Simulation summary

Within optB88-vdW, the (11-20) face of NaBC [P63/mmc, hexagonal] (film 4.2 angstroms in thickness) (remark: doubtful: it includes the strain energy of another functional's geometry) is found to have a surface energy γ of 2.0 J/m^2.

Within MACE-MPA-0 (machine-learned potential), the (101) face of MnRh5In4 [P4/mmm, tetragonal] (film 9.3 angstroms in thickness) is found to have a surface energy γ of 1.8 J/m^2.